First-principles data

At the r2SCAN on r2SCAN+rVV10 geometries level, a surface O atom (bonded to H and 2 Al, and to Si of the adsorbate; level with the adsorbate-free surface's top heavy atom) beside the adsorbed product of the step O-H* + O-SiCl3* → (O)2SiCl2* + HCl (earlier: SiCl4 binds at O-H and loses Cl as HCl) on surface-hydroxylated (0001) α-Al₂O₃ (areal density of bridging OH = 15.3 nm⁻²) (adsorbate coverage of 0.73 per nm²) (remark: the product may have lower forms) shows a ground-state q_Bader(O) of -1.50 e and a net Bader charge of the core-ionized oxygen atom, core-hole charge included of -1.00 e.

According to PBEsol on HSE06 geometries, a Ga dangling bond (backed by two As and one O) with added OH (charge 0; 0.2 Å into the amorphous Al2O3 from the interface; nearest its centre are O at 0.6 Å, H at 1.0 Å and Ga at 1.4 Å) in a stack of overlayer of Al₂O₃ on (001)-oriented In₀.₅Ga₀.₅As terminated by cations (remark: atoms' shifts narrowly missed their lab check; one small model of the interface; the alloy is an ordered stand-in) has an initial-state O 1s BE with the defect minus that without it, for one atom 3.3 Å from the defect center of -0.04 eV, an initial-state ΔBE(Al 2p) due to the defect (single atom, lower ΔBE of 2 site types 3.3 Å from defect center) of 0.01 eV, an initial-state ΔBE(Al 2p) due to the defect (single atom, higher ΔBE of 2 site types 3.3 Å from defect center) of 0.07 eV, an initial-state Al 2p BE with the defect minus that without it, for one atom 3.6 Å from the defect center of 0.07 eV, an initial-state In 3d BE with the defect minus that without it, for one atom 3.7 Å from the defect center of -0.04 eV and an initial-state O 1s BE with the defect minus that without it, for one atom 3.9 Å from the defect center of 0.00 eV.

According to r2SCAN+rVV10, a single Mn atom adsorbed at an A-type, square-microfaceted step of Ru(0001) (remark: this method missed its lab check on barriers; the slab's magnetism may be an artefact) has a terrace hopping barrier, upper terrace of 0.129 eV, a step-edge diffusion barrier (hopping along the step's foot) of 0.475 eV, an activation energy for hopping down over the step edge, starting at the upper edge of 0.420 eV and an Ehrlich-Schwoebel (ES) barrier, hopping mechanism, as descent saddle minus terrace saddle of 0.520 eV.

According to rev-vdW-DF2, the band of the S-C stretch of CH2 bonded to C and S (one mode per cell) at the reacting site after the step EtSH → SEt* + H* (EtSH dissociates at a bond to H) on bare W(110) (1.1 nm² cell) (remark: such values missed their lab check in r2SCAN+rVV10; the product may have lower forms) has a harmonic vibrational wavenumber ν̃ of 576 cm⁻¹.

According to HSE06, oxygen vacancy near the Al₂O₃/Ge(001) interface (0.6 Angstrom into the amorphous Al₂O₃ layer from interface 2, the lower Ge(001) surface facing Al₂O₃, site bonded to 1 Al + 2 Ge) (remark: one site in one model; one charge is only metastable; includes a wider rearrangement of the stack; not converged with the cell's size; this method missed its lab check) has a (0/-2) charge transition level above the Ge VBM of 0.86 eV, an E_C − E_t (0/-2, Ge) of -0.19 eV, a (0/-2) charge transition level above the VBM of amorphous Al₂O₃ of 3.11 eV and an energy from the 0/-2 transition level up to the amorphous Al₂O₃ CBM of 2.32 eV.

At the rev-vdW-DF2 level, interstitially dissolved N in the subsurface region of RuAl(110) terminated by Al and Ru (most stable subsurface site within 2.15 Å of the surface, 1.3 N per nm²) shows a N height above the topmost atoms of the clean surface of -0.88 angstrom, a closest nitrogen–aluminum contact distance of 1.89 angstrom, a closest nitrogen–ruthenium contact distance of 2.08 angstrom and an AIM atomic charge q_N of -1.63 e.

According to harmonic transition-state theory on RPBE//rev-vdW-DF2, the reaction C6H6* → cyclo[CCHCHCHCHCH]* + H* on Si/Ti-terminated C54-TiSi2(131) (axes a < b < c) has a log10 k_f(200 °C) in s⁻¹ of -2.2, a log10 k_f(300 °C) in s⁻¹ of 0.4, a log10 k_f(400 °C) in s⁻¹ of 2.2, a base-10 logarithm of the per-site reverse rate constant in s⁻¹ at 300 °C and unit coverages of 2.4 and a log10 γ at 300 °C, γ = reaction probability per gas-surface collision of -16.1.

According to r²SCAN, polar orthorhombic Hf₀.₅Zr₀.₅O₂ (space group 29) with cation-site Ho at 18.8% and compensating O vacancies on 4.69% of the O sublattice (σ = 0, Hf₁₃Zr₁₃Ho₆O₆₁ SQS (one configuration), monodomain, direction 1 = longest axis, direction 3 = +P defined from the fluorite structure) (remark: not checked against measurements; the polar phase is strongly distorted; a more distorted form of the stress-free polar phase is lower) has a piezoelectric stress coefficient e31 of 0.09 C/m2, a piezoelectric stress coefficient e32 of -0.43 C/m2, a piezoelectric stress coefficient e15 of 0.10 C/m2 and a piezoelectric stress coefficient e24 of 0.42 C/m2.